LAK on r²SCAN geometries run on amorphous In-Ga-Zn oxide (In:Ga:Zn = 5:1:3), O atom (bonded to 1 In, 1 Ga and 2 Zn; 3.85 Å from the defect) at interstitial H (charge -1; as a hydroxyl; nearest metals Zn at 2.4 Å, In at 2.5 Å, In at 2.6 Å, In at 2.9 Å and In at 3.1 Å) (remark: such values missed their lab check; a learned potential made the glass; it may ionize in a larger cell; metals trap two of the electrons, and in HSE06 such forms are almost never as stable as charge +1; includes a lasting rearrangement of the glass) finished: ¹⁷O quadrupolar coupling constant C_Q = -2.32 MHz
r2SCAN run on Ru (ruthenium) [P63/mmc, no. 194], (0001) cleavage through a layer of substitutional Cu on Ru sites, Γ_Cu = 3.95 nm⁻² (1 per 4 primitive 2D cells), cell charge q = 0, cut between atomic planes spaced by 2.13 Å, post-cleavage state with Cu on the geometry-optimized surface finished: work function Φ (of the face with Cu) = 4.88 eV
RPBE on rescaled r²SCAN geometries run on TiSi2 [Fddd], free-standing 0.64 nm thick (001) film, with a the shortest axis and c the longest, 3 atomic layers, with 5.1 N atoms/nm² adsorbed in an ordered layer on the top face, 300 K, current along [1-10] (remark: not checked against measurements) finished: G_ball/W (ΔEF = -0.2 eV) = 3.28 G₀/nm, G_ball/W (ΔEF = -0.1 eV) = 2.89 G₀/nm, G_ball/W (ΔEF = +0.1 eV) = 3.23 G₀/nm, G_ball/W (ΔEF = +0.2 eV) = 4.22 G₀/nm
HSE06 ΔSCF on r²SCAN+rVV10 geometries run on amorphous SiO2 bearing 4.1 silicon-bound CH3 groups per square nanometer, C atom (bonded to 3 H and N; one of 2 alike) of intact adsorbed 1,3-dimethylimidazol-2-ylidene, θ = 0.69 nm⁻² (remark: its lab check passed, but had no case like this; one small patch, and a learned potential made the glass) finished: C 1s BE (vs. E_vac of the adsorbate-free surface, one-point calibration to experiment) = 291.32 eV
ωB97M-V//ωB97X-D3(BJ) run on gas-phase dissociative ionization e⁻ + LaMeCl2 → LaCl2 + CH3⁺ + 2 e⁻ (remark: not checked against measurements) finished: thermochemical threshold at 0 K = 12.60 eV
ωB97M-V/C-PCM//B3LYP-D4 run on the aqueous oxidation of the Si-Si bond of Si(OH)3-SiH3 (a cluster model of silicon) by HO2⁻, 2 further explicit waters, etchant at 1 mol/L, multistep oxidation (remark: this method missed its lab check) finished: effective activation Gibbs energy at 25 °C (maximum rise above the lowest preceding minimum, reactants included) = 28.4 kJ/mol, log10 of the pseudo-first-order Eyring rate constant per bond in s⁻¹ at 25 °C and 1 mol/L etchant = 7.8
RPBE//rev-vdW-DF2 run on CoAl(110), Al/Co-terminated: C2H6* → 2 CH3* (remark: only an estimate, as no saddle converged) finished: energy of the activated complex relative to the reactant in the gas phase = 3.02 eV
PBEsol + defect scattering theory run on Rh [Fm-3m], Sn on Rh's site finished: Δρ0/c in the dilute limit = 3.35 μΩ cm per at.%
rev-vdW-DF2 run on β-Si3N4(0001) covered with NH2 (6.0 nm⁻²) and NH (6.0 nm⁻²), band of the N-H stretch of weakly hydrogen-bonded NH bonded to two Si (2 modes per cell) at the reacting site before the step N-H* + MoCl5 → N-MoCl4* + HCl, in-plane cell area of 1.5 nm² (remark: not checked against measurements) finished: IR intensity per cell with the field normal to the surface = 25 km/mol
ωB97X-D3(BJ) run on gaseous Hf(OMe)4(PH3)⁻, doublet, anion of: tetramethoxo(phosphine)hafnium (remark: the ion is at best metastable) finished: Hirshfeld ρ_spin(PH₃) = 0.58
rev-vdW-DF2 run on AlHF* on Al-terminated Al3Ta(110) finished: net charge of the adsorbed species by Bader analysis = -0.35 e, change in work function due to adsorption of one adsorbate per 1.4 nm² = 0.19 eV, ω_max of the adsorbate (harmonic) = 1852 cm-1
HSE06 ΔSCF on r²SCAN+rVV10 geometries run on (OH + H)/Si(100)-(2×1) (one pair per dimer, all OH on one side of the row), surface O atom (bonded to Si, and to Al of the adsorbate; level with the adsorbate-free surface's top heavy atom; one of 2 alike) beside the adsorbed product of the step O-H* + O-AlCl2* → (O)2AlCl* + HCl (earlier: AlCl3 monomer binds at O-H and loses Cl as HCl), θ = 0.85 nm⁻² (remark: its lab check passed, but had no case like this; the product may have lower forms) finished: O 1s BE (vs. E_vac of the adsorbate-free surface, one-point calibration to experiment) = 535.66 eV
rev-vdW-DF2//r²SCAN+rVV10 run on F-covered Ir(111) (1.0 F atoms per nm² on the terrace), etch step *IrF2 + *F → IrF3(g) (the Ir is an adatom, and takes F from the terrace), surface area of 1.02 nm² per cell (remark: not checked against measurements; a structure isn't fully relaxed; the open-shell product is less sure) finished: E_rxn to the isolated products = 3.71 eV, desorption energy of the product molecule = 4.01 eV
CCSD(T)//ωB97X-D3(BJ) run on dissociative electron capture by gaseous IrCl4 to give IrCl3 + Cl⁻ (remark: not checked against measurements) finished: thermochemical threshold at 0 K = -1.36 eV
LC-ωPBE-D3(BJ)/SMD//B3LYP-D4 run on the aqueous cleavage of the Si-O bond of Si(OH)3-OH by HF with acetic acid, 3 further explicit waters, etchant at 1 mol/L, its parts already together, associative path (remark: this method missed its lab check; in ωB97M-V/SMD it lies below a neighboring minimum, so is no barrier from that side) finished: Gibbs free energy change from the isolated reactants to the second transition state (hydrogen transfer) at 25 °C = 28.8 kJ/mol
r2SCAN run on amorphous oxide with a metal composition of In:Ga:Zn = 2:1:3, O atom (bonded to 2 In, 1 Ga and 1 Zn; 3.30 Å from the defect) at an O vacancy (charge 0; the missing O was bonded to 2 In, 1 Ga and 1 Zn; nearest metals In at 1.9 Å, In at 2.2 Å, Ga at 2.4 Å, Zn at 3.0 Å and Zn at 3.4 Å) (remark: not checked against measurements; a learned potential made the glass; includes a lasting rearrangement of the glass; with the core hole its sign may differ) finished: O 1s binding energy shift without final-state effects, relative to the O average in the defect-free film = -0.09 eV, initial-state ΔBE(O 1s) vs. the same atom without the defect = -0.06 eV